DFT results

Within rev-vdW-DF2//r2SCAN+rVV10, the reaction Si3H8(g) → SiH(SiH3)2* + H* (dissociative adsorption) at two neighbouring rebonded atoms at a step's foot (bare Si and bare Si) on clean Si(001)-(2×1) with rebonded SB steps (4.73 nm² cell) (remark: not checked against measurements; other bonds change too; the steps were kept buckled, though a level form with spins is lower in some methods) is found to have an adsorption energy before reaction (negative if bound) of -0.86 eV.

Within rev-vdW-DF2//r2SCAN+rVV10, the etch step (*O)3Si(OH) + HF(g) → (*O)2SiF(OH) + *OH (HF breaking the Si-O back bond) on a-SiO₂ slab carrying 1.4 free OH per nm² of surface (at the Si that starts bonded to O at 1.62, O at 1.64, O at 1.64 and O at 1.66 Å, whose 1.64 Å bond breaks, 1.45 nm² cell) (remark: not checked against measurements; a lower adsorbed state, with the proton already passed, may exist; one patch of a glass that a learned potential made; one site of one small amorphous model; the surface is metastable, as it has a lower form) is found to have a reactant adsorption energy (negative if bound) of -0.59 eV.

Within ωB97M-V//r2SCAN+rVV10 with a CCSD(T) cluster correction, the reaction Si2H6(g) → Si2H5* + H* (dissociative adsorption; Si2H5 goes to the Ge atom and H to the Si atom) at the two atoms of one dimer (bare Si and bare Ge) on Si(001)-(2×1):H surface, apart from the reacting sites (2.36 nm² cell) (remark: not checked against measurements) is found to have an adsorption energy before reaction (negative if bound) of -0.54 eV and a ΔE_rxn from the separated reactants to the product of -2.43 eV.

The reaction Al(CH3)3(g) → Al(CH3)2* + CH3* (dissociative adsorption; Al(CH3)2 goes to the As atom and CH3 to the Ga atom) at the two atoms of one dimer (bare Ga and bare As) on clean GaAs(001)-c(4×4)α (the dimer is the middle one of its block, 1.28 nm² cell) was studied in HSE06-D3(BJ)//r2SCAN+rVV10 (remark: not checked against measurements), where its adsorption energy before reaction (negative if bound) equals -1.11 eV and its ΔE_rxn from the separated reactants to the product equals -1.48 eV.

The reaction Si3H8(g) → SiH(SiH3)2* + H* (dissociative adsorption) at two bonded surface atoms (bare Ge and bare Ge) on otherwise hydrogen-terminated Ge(110) surface (1.36 nm² cell) was studied in HSE06-D3(BJ)//r2SCAN+rVV10 with a ωB97M-V cluster correction (remark: not checked against measurements), where its adsorption energy before reaction (negative if bound) equals -0.68 eV and its ΔE_rxn from the separated reactants to the product equals -1.99 eV.

The reaction SiH3CH3(g) → SiH2CH3* + H* (dissociative adsorption; SiH2CH3 goes to the C atom and H to the Si atom) at an atom of a step's edge and a top atom bonded to it (bare C and bare Si) on otherwise H-passivated 4H-SiC(0001) surface with bilayer-high steps (2.62 nm² cell) was studied in rev-vdW-DF2//r2SCAN+rVV10 (remark: not checked against measurements), where its adsorption energy before reaction (negative if bound) equals -0.60 eV and its ΔE_rxn from the separated reactants to the product equals -2.48 eV.

The ligand transfer F* + GeCl4 → Cl* + GeFCl3, which hands Cl to a top Hf atom (originally bonded to 5 F and 3 O) on HfO₂(1̄11) (monoclinic, fluorinated surface, 18.3 F/nm²) (1.31 nm² cell) was studied in HSE06-D3(BJ)//r2SCAN+rVV10 (remark: not checked against measurements; the starting site has a lower form; the surface is metastable, as it has a lower form), where its adsorption energy before reaction (negative if bound) equals -0.60 eV, its reaction energy from the separated reactants to the adsorbed products, before desorption equals 0.09 eV and its reaction energy from the separated reactants to the separated products, in the surface's lowest form found equals 0.45 eV.

Within HSE06-D3(BJ)//r2SCAN+rVV10, the ligand transfer Cl* + HI → I* + HCl, which hands I to a top Ni atom (originally bonded to 5 Cl) on NiCl₂(101̄4) facet (1.44 nm² cell) (remark: not checked against measurements) is found to have an adsorption energy before reaction (negative if bound) of -0.44 eV, a reaction energy at infinite separation of both reactants and products of -0.21 eV, a reaction energy from the separated reactants to the adsorbed products, before desorption of -0.47 eV and an energy change on desorption of the gaseous product of 0.27 eV.

The reaction N-H* + Hf(OtBu)4 → N-Hf(OtBu)3* + tBuOH (first ligand exchange) on β-Si₃N₄(0001) with 6.0 surface NH₂ and 6.0 surface NH species per square nanometre (1.50 nm² cell) was studied in rev-vdW-DF2//r2SCAN+rVV10 (remark: not checked against measurements), where its adsorption energy before reaction (negative if bound) equals -0.77 eV, its E_rxn (separated products vs. separated reactants) equals 0.05 eV, its energy change from the separated reactants to the separated products, at the energetically preferred site found equals 0.05 eV, its reaction energy from separated reactants to adsorbed products, before desorption equals -0.16 eV and its ΔE_des of the gaseous product equals 0.21 eV.

The ligand transfer O* + SOCl2 → O-SOCl* + Cl*, which hands Cl to a top Mg atom (originally bonded to 5 O) on clean MgO(100) slab (1.41 nm² cell) was studied in RPBE//r2SCAN+rVV10 (remark: not checked against measurements), where its adsorption energy before reaction (negative if bound) equals -0.71 eV and its minimum ΔE_rxn over the sites sampled (separated reactants → product) equals -0.36 eV.

Within rev-vdW-DF2//r2SCAN+rVV10, the reaction OH* + EtSH → SEt* + H2O (surface group's replacement) on hydroxylated α-Al2O3(0001), with 15.3 bridging OH per nm² (1.37 nm² cell) (remark: not checked against measurements) is found to have an adsorption energy before reaction (negative if bound) of -0.48 eV and an energy change from the separated reactants to the separated products, at the energetically preferred site found of 1.11 eV.

The etch step HCl(g) → Cl (on 3 Ag) + H (on 3 Ag) (HCl breaking its H-Cl bond) on bare Ag(111) (1.15 nm² cell) was studied in r2SCAN+rVV10 (remark: not checked against measurements), where its adsorption energy before reaction (negative if bound) equals -0.24 eV and its ΔE from the separated reactants to the product equals -0.93 eV.